Simulation summary

DFT (r2SCAN) gives MoZn3N4 [Pmn2_1] a density of 5.96 g/cm³, an energy above competing phases of -128 meV/atom and a cohesive energy of 3.99 eV/atom.
DFT (r2SCAN) predicts that zinc tetracyanoplatinate [P4_2/mcm] has a density of 3.14 g/cm³, an energy above competing phases of 225 meV/atom and a cohesive energy of 5.58 eV/atom.
r²SCAN+rVV10 gives CuAu-type BiNa a density of 6.95 g/cm³, an energy above competing phases of -50 meV/atom, a cohesive energy of 2.23 eV/atom and a states at Fermi level of 0.32 per eV per atom. When it is measured, the density is 6.65 g/cm³ (X-ray).
DFT (PBEsol) predicts that Co2PtTe6 [P-31m] has a density of 8.83 g/cm³, an energy above competing phases of 10 meV/atom and a states at Fermi level of 0.45 per eV per atom.